Calculated properties

Within r²SCAN on HSE06 geometries, a S-on-C substitution adjacent to a vanadium-on-Si substitution in 4H-silicon carbide in P63mc (4H polytype, charge +2, spin 1/2, on the quasi-cubic site of C and the quasi-cubic site of Si, about Cs symmetry, nucleus: Si with 4 C at 1.86 to 1.93 Å, 2.67 Å from the atom with the most spin, mean of 2 alike) (remark: the isotropic part lacks core polarization) is found to have an isotropic hyperfine constant a(²⁹Si) of -30.2 MHz and a ²⁹Si anisotropic HFCC A_aniso (A∥ = A_iso + 2A_aniso) of -1.38 MHz.
Within r²SCAN on HSE06 geometries, a Cd-on-Si substitution in quartz (silica) in P3221 (charge +1, spin 3/2, about C1 symmetry, nucleus: Si with 4 O at 1.59 to 1.67 Å, 4.01 Å from the atom with the most spin) (remark: a lower, rearranged state exists; the isotropic part lacks core polarization) is found to have an isotropic hyperfine constant a(²⁹Si) of 12.8 MHz and a ²⁹Si anisotropic HFCC A_aniso (A∥ = A_iso + 2A_aniso) of -0.33 MHz.
Within r²SCAN on HSE06 geometries, a vacancy–H defect pair (V(O)–H(i)) in zircon-type ZrSiO4 (charge -2, spin 1/2, about C1 symmetry, nucleus: Si with 4 O at 1.59 to 1.64 Å, 3.23 Å from the atom with the most spin) (remark: the isotropic part lacks core polarization) is found to have an isotropic hyperfine constant a(²⁹Si) of -10.3 MHz and a ²⁹Si anisotropic HFCC A_aniso (A∥ = A_iso + 2A_aniso) of -0.87 MHz.
Within r²SCAN on HSE06 geometries, a Be–Si defect pair (Be(Al)–Si(Al)) in aluminum nitride (charge +1, spin 1/2, about Cs symmetry, nucleus: Si with 4 N at 1.77 to 1.78 Å, part of the defect, 4.97 Å from the atom with the most spin) (remark: the isotropic part lacks core polarization) is found to have an isotropic hyperfine constant a(²⁹Si) of -0.67 MHz and a ²⁹Si anisotropic HFCC A_aniso (A∥ = A_iso + 2A_aniso) of -0.37 MHz.
Within HSE06, a Ga–Mn defect pair (Ga(Si)–Mn(i)) in silicon (charge +1, spin 5/2, about C3v symmetry, nucleus: Si with 3 Si at 2.35 to 2.40 Å, 1 Ga at 2.49 Å and 1 Mn at 2.71 Å, 2.71 Å from the atom with the most spin, mean of 3 alike) (remark: the isotropic part lacks core polarization) is found to have an isotropic hyperfine constant a(²⁹Si) of -5.45 MHz and a ²⁹Si anisotropic HFCC A_aniso (A∥ = A_iso + 2A_aniso) of -1.58 MHz.
Within r²SCAN on HSE06 geometries, a B–Si defect pair (B(Si)–Si(Hf)) in hafnon (hafnium silicate) (charge 0, spin 1/2, about C1 symmetry, nucleus: Si with 4 O at 1.57 to 1.67 Å, 3.25 Å from the atom with the most spin) (remark: a lower, rearranged state exists; the isotropic part lacks core polarization) is found to have an isotropic hyperfine constant a(²⁹Si) of 2.02 MHz and a ²⁹Si anisotropic HFCC A_aniso (A∥ = A_iso + 2A_aniso) of -0.42 MHz.
Within HSE06, Mn on Ga's site next to Si on Ga's site in wurtzite GaN in P63mc (charge +1, spin 2, about Cs symmetry, nucleus: Si with 4 N at 1.75 to 1.79 Å, part of the defect, 3.2 Å from the atom with the most spin) (remark: the isotropic part lacks core polarization) is found to have an isotropic hyperfine constant a(²⁹Si) of -2.77 MHz and a ²⁹Si anisotropic HFCC A_aniso (A∥ = A_iso + 2A_aniso) of -0.46 MHz.
A Ge–Ge defect pair (Ge(Si)–Ge(Si)) in β-silicon nitride in P63/m (charge -1, spin 1/2, about C1 symmetry, nucleus: Si with 4 N at 1.70 to 1.75 Å, 3.15 Å from the atom with the most spin) was studied in r²SCAN on HSE06 geometries (remark: this charge is never the stable one; the isotropic part lacks core polarization), where its isotropic hyperfine constant a(²⁹Si) equals -22.6 MHz and its ²⁹Si anisotropic HFCC A_aniso (A∥ = A_iso + 2A_aniso) equals -1.15 MHz.
A F–O defect pair (F(i)–O(i)) in zinc-blende GeSi in F-43m (an ordered alloy, charge 0, spin 1/2, about Cs symmetry, nucleus: Si with 4 Ge at 2.38 to 2.40 Å, 2.38 Å from the atom with the most spin) was studied in DD-PBE0 on HSE06 geometries (remark: this charge is never the stable one; sensitive to the k-mesh; the isotropic part lacks core polarization), where its isotropic hyperfine constant a(²⁹Si) equals -19.1 MHz and its ²⁹Si anisotropic HFCC A_aniso (A∥ = A_iso + 2A_aniso) equals -4.61 MHz.